First-principles data

- dimerized Si(100) (2×1) fully covered by OH/H pairs, one per dimer, with the OH groups in line along one side of the row, F atom (in a molecule with no bond to the surface; bonded to C; one of 3 alike) of intact adsorbed CF3COOH, θ = 0.85 nm⁻²: HSE06 ΔSCF on r²SCAN+rVV10 geometries (remark: the surface is metastable, as it has a lower form; at best metastable, as a reacted form is lower) BE(F 1s) relative to E$_{vac}$ of the surface prior to adsorption (single-line experimental calibration) 693.21 eV
- pristine MgO(100), F atom (bonded to C, and to Mg of the surface; F-C 1.44 Å, F-surface Mg 2.22 Å; one of 2 alike) of intact adsorbed hexafluorobutadiene, θ = 0.71 nm⁻²: r²SCAN ΔSCF on r²SCAN+rVV10 geometries (remark: its lab check passed, but had no case like this; at best metastable, as a reacted form is lower) BE(F 1s) relative to E$_{vac}$ of the surface prior to adsorption (single-line experimental calibration) 691.09 eV
- bare GaN(10-10), F atom (bonded to W, and to Ga of the surface; F-W 2.07 Å, F-surface Ga 1.98 Å) of intact adsorbed WF6, coverage 1.01 per nm²: HSE06 ΔSCF on r²SCAN+rVV10 geometries (remark: its lab check passed, but had no case like this; partly dissociated, with a bond stretched by over 18%) BE(F 1s) relative to E$_{vac}$ of the surface prior to adsorption (single-line experimental calibration) 690.50 eV
- AlN (10-10) face with all top aluminum sites singly occupied by OH and all top nitrogen sites singly occupied by hydrogen, F atom (bonded to W; one of 5 alike) of intact adsorbed WF6, θ = 1.08 nm⁻²: PBEsol ΔSCF on r²SCAN+rVV10 geometries (remark: its lab check passed, but had no case like this; the surface is metastable, as it has a lower form; partly dissociated, with a bond stretched by over 18%; at best metastable, as a reacted form is lower; a bond of the surface opens) BE(F 1s) relative to E$_{vac}$ of the surface prior to adsorption (single-line experimental calibration) 690.29 eV
- bare (010) surface of NiSi (space group Pnma, b < a and b < c), F atom (bonded to S; one of 3 alike) of intact adsorbed SF4, θ = 0.89 nm⁻²: r²SCAN ΔSCF on r²SCAN+rVV10 geometries (remark: its lab check passed, but had no case like this; the thin slab distorts; the surface is metastable, as it has a lower form; at best metastable, as a reacted form is lower) F 1s binding energy (referenced to the Fermi level, calibrated to one measured line) 685.08 eV
- Ru(0001), with a quarter layer of O in hcp hollows (2×2), F atom (bonded to Ti; one of 2 alike) of intact adsorbed TiF4, coverage 0.99 per nm²: PBEsol ΔSCF on r²SCAN+rVV10 geometries (remark: its lab check passed, but had no case like this; a bond of the surface opens) F 1s binding energy (referenced to the Fermi level, calibrated to one measured line) 683.53 eV
- amorphous HfO$_{2}$/amorphous In$_{2}$O$_{3}$ heterostructure, added F atom (bonded to 3 In at 2.30 to 2.35 Å; 3.3 Å into the amorphous In2O3 from the interface) at an O vacancy with added 2 F (charge 0; 5.5 Å into the amorphous In2O3 from the interface) in a stack: HSE06 ΔSCF (remark: atoms' shifts narrowly missed their lab check; one small model of the interface; includes a wider rearrangement of the stack) F 1s core-level binding energy referenced to the a-In$_{2}$O$_{3}$ VBM (calibrated against one experimental line) 681.26 eV
- bare Si0.5Ge0.5(100), with buckled dimers (p(2×2)), F atom (in FN; bonded to N) of reacted NF3 (split into FN (on Ge and Si), F (on Si) and F (on Ge)), coverage 0.82 per nm²: HSE06 ΔSCF on r²SCAN+rVV10 geometries (remark: one random arrangement of the alloy; other products may be lower; less sure, as electrons probably drifted into a level that the hole pulls down) BE(F 1s) relative to E$_{vac}$ of the surface prior to adsorption (single-line experimental calibration) 689.50 eV
- hydroxylated monoclinic (-111) HfO$_{2}$ with surface densities of 2.3 × 10¹⁴ cm⁻² terminal OH, 2.3 × 10¹⁴ cm⁻² bridging OH and 2.3 × 10¹⁴ cm⁻² H$_{2}$O, F atom (bonded to Mo; accepting an H bond from O) of intact adsorbed MoF6, θ = 0.76 nm⁻²: HSE06 ΔSCF on r²SCAN+rVV10 geometries (remark: its lab check passed, but had no case like this; a bond of the surface opens; less sure, as electrons probably drifted into a level that the hole pulls down) BE(F 1s) relative to E$_{vac}$ of the surface prior to adsorption (single-line experimental calibration) 690.25 eV
- α-cristobalite SiO$_{2}$(101) surface with 4.9 single silanol groups per nm², F atom (in a molecule with no bond to the surface; bonded to Br) of intact adsorbed BrF3, θ = 0.61 nm⁻²: HSE06 ΔSCF on r²SCAN+rVV10 geometries (remark: its lab check passed, but had no case like this; less sure, as electrons probably drifted into a level that the hole pulls down) BE(F 1s) relative to E$_{vac}$ of the surface prior to adsorption (single-line experimental calibration) 692.29 eV
- bare Pt(111), F atom (bonded to Pt of the surface; one of 2 alike) of reacted NF3 (split into FN (on Pt) and 2 × F (on Pt)), coverage 0.94 per nm²: PBEsol ΔSCF on r²SCAN+rVV10 geometries (remark: its lab check passed, but had no case like this; other products may be lower) F 1s binding energy (referenced to the Fermi level, calibrated to one measured line) 681.51 eV
- (110) In$_{0.5}$Ga$_{0.5}$As capped with Al$_{2}$O$_{3}$, added F atom (bonded to 1 Al at 1.83 Å and 1 Ga at 2.02 Å with an angle of 147°; 0.3 Å into the amorphous Al2O3 from the interface) at a Ga dangling bond (backed by three As) with added F (charge 0; 0.6 Å into the In0.5Ga0.5As from the interface) in a stack: HSE06 ΔSCF (remark: atoms' shifts narrowly missed their lab check; one small model of the interface; the alloy is an ordered stand-in) F 1s line position on the binding-energy scale (In$_{0.5}$Ga$_{0.5}$As VBM at zero, calibrated to one measured line) 685.17 eV